Simulation summary

With HSE06-D3(BJ)//r²SCAN+rVV10, we obtain for the reaction Ru(acac)3 → Ru(acac)2* + acac* (Ru(acac)3 = tris(acetylacetonato)ruthenium) on a-HfO2 (6.7 OH/nm²) (2.39 nm² periodic slab model) (remark: not checked against measurements; one patch of a glass that a learned potential made) a final-state energy with products adsorbed, relative to reactants at infinite separation of -1.02 eV. Calculations on the reaction O-H* + CoCp(CO)2 → O-Co(CO)2* + CpH (CoCp(CO)2 = dicarbonyl(cyclopentadienyl)cobalt) on TiN(111) covered by a complete O layer continuing the N sublattice, with H on one third of the O atoms (0.93 nm² periodic slab model) with optB88-vdW//r²SCAN+rVV10 (remark: not checked against measurements) yield a reaction energy between isolated reactants and isolated products of 0.83 eV. Calculations on the reaction C8H18O3P* + H2O → OctPO3H2 + OH* at a full inhibitor layer of octylphosphonic acid (bound by OctPO3H2 + OH* → PC8H18O3* + H2O; 4.1 per nm²) on a-SiO2 (4.1 OH/nm²) (1.45 nm² periodic slab model) with optB88-vdW//r²SCAN+rVV10 (remark: r2SCAN+rVV10 missed its lab check on layers' densities and losses; one patch of a glass that a learned potential made; the reference surface relaxed to a lower form; the slab has a lower form) yield a final-state energy with products adsorbed, relative to reactants at infinite separation of -0.46 eV, a reaction energy between isolated reactants and isolated products of 1.34 eV and a desorption energy E_des of the gas-phase product of 1.80 eV.